DFT results

Q: What does r2SCAN+rVV10 give for the reaction Se-Se + H2 → Se-H + H-Se of one molecule with one Se-Se bond in GeSe2 (amorphous) (at one 2.35 Å bond picked as typical, with the attacked Se bonded to 1 Se and 1 Ge, and the leaving Se to 1 Se and 1 Ge at an angle of 94° to the bond, in the product) (remark: a learned potential made the glass)?
A: The attacked selenium to leaving selenium distance is 3.54 Å, the distance of the molecule's attacking hydrogen atom from the attacked selenium atom is 1.48 Å, the distance between the molecule's attacking and transferred hydrogen atoms is 4.49 Å and the Se(leaving)–H(transferred) distance is 1.48 Å.